{"compound": "Mg on Hf's site near the interface of amorphous HfO2 on amorphous SiO2", "system": "0.2 Å into the amorphous SiO2 from interface 2, at a site bonded to 7 O", "method": "HISS", "remark": "one site in one model; includes a wider rearrangement of the stack; involves a charge at which the stack's own anions bond to each other; not converged with the cell's size; the same calculation in HSE06 missed its lab check", "trap energy ET − EV for the 0/-2 transition, with respect to the a-HfO2 valence band [eV]": 1.95}
{"compound": "O vacancy with added H near the amorphous HfO2/amorphous Al2O3 interface", "system": "0.1 Å into the amorphous Al2O3 from interface 1", "method": "HISS", "remark": "one site in one model; one charge is only metastable; the glass itself may hold the carrier; the same calculation in HSE06 missed its lab check", "trap energy ET − EV for the +1/0 transition, with respect to the a-HfO2 valence band [eV]": 6.41}